First-principles data

With r2SCAN-L, we obtain for the (100) surface of NiHfAs2 (P4/nmm) (9.5 Å film) an electronic density of states near the Fermi level (within about 0.2 eV) of 0.677 states/eV per atom.

Calculations on a (110) thin film of SrZrPt2 (film thickness ~10 Å, plane indexed on the ordered lattice, Ca replacing the outermost Sr atoms) with PBEsol yield a mean distance to the closest neighbouring atom of 2.788 Å, a z_max − z_min of the atomic positions of 7.504 Å and a distance from a substituent to the closest unsubstituted atom of the slab of 3.295 Å.

Calculations on the (10-10) face of trigonal Pd2Te3 (No. 164) (10.6 Å thick film) with HSE06 yield a work function Φ of 4.86 eV.

With PET-MAD-S 1.6 (machine-learned potential), we obtain for MgZr3 (R-3m) (remark: without LO-TO splitting) a highest Γ-point phonon frequency of 229 cm⁻¹.

With r²SCAN, we obtain for trigonal CsScMo2O8 (No. 164) a unit-cell edge length a of 5.837 Å and a lattice parameter c of 8.078 Å.

Calculations on Ge at the Al position (site 6 of 10) in trigonal AgAl5 (No. 156) (1 of 40 replaced) with HSE06 yield an electronic density of states near the Fermi level (within about 0.4 eV) of 0.330 states/eV per atom.

With r²SCAN, we obtain for Ga at the Co position in cubic NbCoCuIn (No. 216) (1 of 8 replaced) (remark: doubtful) a ΔE_sub of 1.07 eV.

With revPBE0, we obtain for a neutral vacancy on the Si sublattice (next to 4 Si) in hexagonal GeSi2 (No. 194) (36 atoms/cell) (remark: doubtful: the moment doesn't fit the electron count, so bands are partly filled on this k-mesh) a M_tot per cell of 1 μB and a highest spin magnetic moment among all atomic sites of 0.115 μB.

With r²SCAN, we obtain for a neutral vacancy on the Mo sublattice (next to 8 V) in rhombohedral V4Mo3 (No. 166) (28 atoms/cell) an electronic density of states near the Fermi level (within about 0.4 eV) of 0.943 states/eV per atom.

With PET-OMat-S (machine-learned potential), we obtain for K at the La position in monoclinic La2Fe2Al2C (No. 12) (1 of 8 replaced) a ΔE_sub of 3.05 eV.

Calculations on Pb at the Al position (site 1 of 3) in tetragonal Sr2Ag3ZnAl4 (No. 115) (6.25% Pb-doped) with r²SCAN yield an electronic density of states near the Fermi level (within about 0.4 eV) of 0.444 states/eV per atom.

Calculations on cubic TiSiO4 (No. 216) with SevenNet-0 (machine-learned potential) yield an arithmetic mean of the Voigt and Reuss shear moduli of 24.45 GPa, a Young's modulus (Voigt–Reuss–Hill average) of 68.61 GPa, a single-crystal elastic constant C11 of 139.1 GPa, a single-crystal elastic constant C12 of 106.9 GPa, a single-crystal elastic constant C44 of 32.38 GPa and a Voigt-Reuss-Hill Poisson ratio ν_VRH of 0.403.

With LDA, we obtain for the (100) face of tetragonal ScCuOS (No. 129) (7.2 Å thick film) (remark: doubtful: the cells may differ in a second way, such as a distortion that only some of them made, so their differences needn't come from the stated change) a calculated minimum direct energy gap of 1.615 eV.

Calculations on triclinic CuSnF6 (No. 2) with PBEsol+DMFT yield a calculated E_g of 5.80 eV.

With r²SCAN, we obtain for Co at the In position in TlSe-type InGaTe2 (No. 140) (1 of 8 replaced) (remark: doubtful: the run may have ended in a false, metastable or unconverged electronic or spin state) a M_tot per cell of 2.003 μB and a highest spin magnetic moment among all atomic sites of 2.172 μB.

Calculations on Te at the Br position (site 1 of 2) in orthorhombic Cs4HBr3 (No. 65) (16.7% Te-doped) with DD-RSH-CAM (remark: doubtful) yield a calculated widest gap in the density of states around E_F of 3.013 eV.

Calculations on the (110) face of tetragonal Ti3TaRu4 (No. 123) (6.5 Å thick film) with r²SCAN yield a work function Φ of 4.63 eV.

With HSE12s, we obtain for the (110) surface of MnPt3Cu (Cmcm) (7.6 Å film) (remark: not the ground state) an electronic density of states near the Fermi level (within about 0.2 eV) of 0.318 states/eV per atom, a spin polarisation in the vicinity of the Fermi level of 4.73 % and a highest spin magnetic moment among all atomic sites of 4.603 μB.

Calculations on the (11-20) face of rhombohedral ZnIn4P4S (No. 160) (4.1 Å thick film) with HSE06 yield a calculated E_g of 2.46 eV.

Calculations on the (100) surface of VRh2Ga (I4/mmm) (7.8 Å film) with PBEsol yield a calculated E_g of 0.00 eV.

With r2SCAN+D3(BJ)-ATM, we obtain for a neutral vacancy on the Zn sublattice in cubic Cu7Zn (No. 225) (32-atom host supercell, Cu-rich regime) an E_form of 1.21 eV.

Calculations on Bi at the S position (next to 1 Sb) in a sheet of SbS2 (1 of 20 replaced) with HSE06 (remark: doubtful: the cells may differ in a second way, such as a distortion that only some of them made, so their differences needn't come from the stated change) yield a unit-cell edge length a of 4.121 Å, a lattice parameter b of 14.06 Å and a relative change in area per atom of 7.144 %.

With PET-OMat-S (machine-learned potential), we obtain for Hf2TiTe9 (P-1) (remark: doubtful: it includes the strain energy of another functional's geometry) an E_form of -0.58 eV/atom.

With HSE06@PBE, we obtain for the (001) face of orthorhombic Sr2PdO3 (No. 71) (12.7 Å thick film) a calculated minimum direct energy gap of 2.206 eV.